r²SCAN+rVV10 run on isolated slab with 7 metal-atom layers built from bulk antipolar Pbca Hf0.5Zr0.5O2 in the (011) orientation, indices based on a 10.0 × 5.2 × 5.1 Å unit cell, layered Hf/Zr ordering, bare surfaces (remark: not checked against measurements) finished: surface stress along the 7.29 Å cell edge (tensile positive) = 5.55 N/m, in-plane surface stress normal to the 7.29 Å lattice vector (positive = tensile) = -0.78 N/m, magnitude of the shear component of the surface stress along the 7.29 Å axis = 0.02 N/m
r²SCAN+rVV10 run on SiO2(101) surface in the α-cristobalite phase with a silanol number of 4.9 OH/nm² (single silanols), etch step (*O)3SnF + HCl(g) → (*O)2SnClF···*OH (HCl adding across the Sn-O back bond; Sn in place of the reacting Si atom), periodic slab with a lateral area of 1.63 nm² finished: d(Sn–Cl) of the new bond in the product = 2.33 Å, d(O–H) of the new bond in the product = 0.97 Å
DD-RSH-CAM run on zinc oxide, Pb substituting for Zn (Pb_Zn) (remark: spin-orbit coupling matters here, and is left out; the host's gap may be too wide) finished: (+2/+1) CTL above the VBM = 2.14 eV, (+2/+1) CTL below the CBM = 1.80 eV, (+1/0) CTL above the VBM = 2.63 eV, (+1/0) CTL below the CBM = 1.31 eV
HSE06 ΔSCF on r²SCAN+rVV10 geometries run on am-Al2O3 with a surface OH concentration of 7.2 per nm², Al atom (bonded to 2 C and Cl, and to O of the surface) of intact adsorbed AlMe2Cl, areal coverage of 0.90 per square nanometer (remark: its lab check passed, but had no case like this; one small patch, and a learned potential made the glass; the surface is metastable, as it has a lower form; its calibration, in a metal, may not carry over; a bond of the surface opens) finished: binding energy E_b of the aluminum 2p3/2 level with respect to the vacuum level of the surface without adsorbates (calibrated to one measured line) = 78.41 eV
rev-vdW-DF2 run on hafnium monosilicide (space group Pnma), (101) surface plane, outer planes as cut: Hf/HfSi/Si/Si at depths of 0.0/1.1/1.5/2.3 Å, axes: 6.9 × 3.8 × 5.2 Å (remark: not checked against measurements) finished: work function = 3.54 eV
ωB97M(2)//PBE0-D3(BJ) run on gas-phase reaction InCl2(NEt2) → InHCl2 + EtN=CHMe (remark: not checked against measurements) finished: reaction enthalpy ΔH_r at T = 298 K = 80.6 kJ/mol
DD-RSH-CAM run on rutile TiO2 (space group P42/mnm), interstitial Ta (remark: a lower state may be missing; an unsure finite-size correction; the guest may have taken a host atom's site; this method missed its lab check on levels) finished: zero-phonon line for hole capture in charge state +4 = 3.41 eV, E_rel (h⁺ capture at q = +4) = 0.94 eV, average phonon energy ⟨ħω⟩ for hole trapping at a defect of charge +4 = 81 meV, lower bound to the Huang-Rhys S factor for hole capture at a centre in charge state +4 = 11.6, classical hole capture barrier (q = +4) = 1.62 eV, photoluminescence peak energy for radiative recombination of a valence-band hole with the defect in charge state +4 = 2.47 eV
transition-state theory on r²SCAN+rVV10 run on pristine Ru(0001), reaction SiMe3(NHSiMe3) → SiMe3* + NHSiMe3* (SiMe3(NHSiMe3) = hexamethyldisilazane), 1.01 nm² periodic slab, gas held at 10 Pa (remark: this method missed its lab check on sticking probabilities; crowded by its periodic images; from a constrained structure, not a true saddle; the product can fall back, so it assumes a further step that takes 1 s; with estimated vibrations) finished: log10 of the net rate per site in s⁻¹ at 150 °C, ignoring competing reactions = 4.3, log10 of the net rate per site in s⁻¹ at 250 °C, ignoring competing reactions = 4.1, log10 of the net rate per site in s⁻¹ at 350 °C, ignoring competing reactions = 1.8, log10 of the net rate per site in s⁻¹ at 450 °C, ignoring competing reactions = -0.5
r²SCAN run on Re at the Σ17 (530)[001] symmetrical tilt grain boundary in body-centred cubic Mo, substitutional at a Mo site 2.6 Å from the GB plane, one solute per 0.87 nm² (remark: this method missed its lab check) finished: segregation energy ΔE_seg from a bulk Mo substitutional site (negative if bound) = -0.11 eV
a collision-limit estimate on PBE0-D3(BJ) run on gas-phase reaction Al(OtBu)3 → Al(OtBu)2 + OtBu (remark: not checked against measurements) finished: log10 of an upper bound on the high-pressure rate constant in s⁻¹ at 200 °C = -30.0, log10 of an upper bound on the high-pressure rate constant in s⁻¹ at 300 °C = -21.0, log10 of an upper bound on the high-pressure rate constant in s⁻¹ at 400 °C = -14.7
PBE0-D3(BJ)//ωB97X-D3(BJ) run on gas-phase TaF5 + Zn(C2H5)2 ligand-exchange product complex before dissociation into Ta(C2H5)F4 and Zn(C2H5)F, in the singlet electronic state (remark: not checked against measurements) finished: enthalpy relative to the separated reactants at 298 K = -59.6 kJ/mol
HSE06-D3(BJ)//r²SCAN+rVV10 run on CuI(110) slab, lateral cell area of 1.52 nm² finished: highest occupied state of the slab relative to the vacuum level = -5.78 eV, lowest unoccupied state of the slab, referenced to the vacuum level = -2.23 eV
transition-state theory with Eckart tunneling on ωB97M-V//ωB97X-D3(BJ) run on gas-phase CH3OH activation by Rh(acac) leading to the oxidative addition product RhH(CH3O)(acac), acac: acetylacetonate (remark: this method missed its lab check on rates; a ground state's spin is unsure; needs a change of spin, so may be far slower; may be far slower at low pressure) finished: log10 of the per-collision reaction probability for the singlet pathway at 100 °C in the high-pressure limit = -6.3, log10 of the per-collision reaction probability for the singlet pathway at 200 °C in the high-pressure limit = -6.3, log10 of the per-collision reaction probability for the singlet pathway at 300 °C in the high-pressure limit = -6.3, log10 of the per-collision reaction probability for the singlet pathway at 400 °C in the high-pressure limit = -6.2
r²SCAN+rVV10//rev-vdW-DF2 run on reaction COH* → OH* + C* on Sc/Si-terminated ScSi(010) (axes c < a < b) (remark: not checked against measurements; the program warned about an electronic state) finished: reaction energy relative to isolated adsorbed species, without coadsorbate interactions = -1.76 eV
HSE06 run on 4H-SiC (space group P63mc), B on C's site next to a vacancy of C, 4H polytype, charge 0, spin 1/2, on the quasi-cubic site of C and the quasi-cubic site of C, about C1 symmetry, nucleus: C with 4 Si at 1.85 to 1.89 Å, 1.85 Å from the atom with the most spin finished: carbon-13 contact hyperfine coupling = 25.8 MHz, ¹³C anisotropic hyperfine parameter b (A∥ = a + 2b) = 3.60 MHz, Voronoi spin population of the atom = 0.039 electrons, s-projected spin magnetization within the atom's PAW sphere = 0.004 electrons, p-orbital spin population in the atom's PAW sphere = 0.018 electrons
HSE06 ΔSCF on r²SCAN+rVV10 geometries run on β-Si3N4 (0001) with surface densities of 6.0 nm⁻² for NH2 and 6.0 nm⁻² for NH, Cl atom (in Cl2Si; bonded to Si; accepting 2 H bonds from N; one of 2 alike) of the adsorbed product of the step N-H* + N-SiCl3* → (N)2SiCl2* + HCl (earlier: SiCl4 binds at N-H and loses Cl as HCl), areal coverage of 0.67 per square nanometer (remark: its lab check passed, but had no case like this; the product may have lower forms) finished: binding energy E_b of the chlorine 2p3/2 level with respect to the vacuum level of the surface without adsorbates (calibrated to one measured line) = 203.55 eV
r²SCAN on r²SCAN+rVV10 geometries run on 2H-WS2 (P63/mmc) with 12.5% of the W atoms replaced by V (2.3×10²¹ cm⁻³), layered bulk, periodic dopants (q = 0), undoped r2SCAN+rVV10 cell, w/o SOC (remark: not checked against measurements) finished: calculated host E_g without dopants = 1.149 eV
RPBE//rev-vdW-DF2 run on atomic Al adsorbed on Ni(111) (remark: the same calculation in rev-vdW-DF2 missed its lab check) finished: ΔE_form vs. Al(s) = -0.31 eV
ωB97M-V/C-PCM//B3LYP-D4 run on the aqueous oxidation of the Ge-H bond of Ge(GeH3)2(OH)-H (a cluster model of germanium) by peracetic acid, 3 further explicit waters, etchant at 1 mol/L, one-step oxidation (remark: this method missed its lab check; B3LYP-D4 and ωB97M-V disagree, so the saddle may be misplaced; probably too high, as this functional overestimates saddles with a long O-O bond; ωB97M-V's barriers for Ge and SiGe are far above those from measured etch rates) finished: overall free-energy barrier ΔG‡ (25 °C, largest climb from the reactants or any earlier minimum) = 123.9 kJ/mol, decadic logarithm of the Eyring–Polanyi rate per bond in s⁻¹ at 25 °C with etchant at 1 mol dm⁻³ = -8.9
r²SCAN+rVV10 run on Zr2Al2O7 (amorphous), one He atom, at rest in the lowest-energy site of one cell, centered 2.29 Å from the nearest atom of the pristine glass, shortest contact He–O 2.38 Å (remark: a learned potential made the glass) finished: highest harmonic frequency from the guest-only partial Hessian = 340 cm^-1, 2nd highest guest harmonic frequency in the frozen-host approximation = 270 cm^-1, ω_harm of the guest (3rd highest mode, fixed host) = 240 cm^-1
HSE06 run on Se-substitutional C in freestanding ML 2H-MoSe2 (remark: such values missed their lab check) finished: (+1/0) CTL above the VBM = -0.22 eV, (+1/0) CTL below the CBM = 2.20 eV, (+1/0) transition level referenced to vacuum = -5.94 eV, (0/-1) CTL above the VBM = 1.38 eV, (0/-1) CTL below the CBM = 0.59 eV, (0/-1) transition level referenced to vacuum = -4.34 eV
r²SCAN+rVV10 run on substrate-free HfO2 film 6 cation layers thick, cut parallel to the (001) plane of the monoclinic P21/c crystal, biaxially strained by +1.5%, no adsorbates (remark: not checked against measurements) finished: ECoN in cation layer 1 from the surface (mean of both sides) = 4.9, ECoN in cation layer 2 from the surface (mean of both sides) = 6.3, ECoN in cation layer 3 from the surface (mean of both sides) = 6.6
r²SCAN-D4//ωB97X-D3(BJ) run on fragmentation of gaseous La(SH)2 into La(SH) and SH⁻ upon electron capture (remark: not checked against measurements) finished: 0 K thermochemical threshold energy = 1.55 eV
rev-vdW-DF2 run on clean cobalt (0001) surface, ordered monolayer of the thiol C4H10S (R-SH → RS* + ½ H2, R = butyl), molecules packed at 5.44 per nm², 2 to a cell (remark: this kind of calculation missed its lab check; such tilts were far too large) finished: average tail tilt angle from the surface normal = 22.5 deg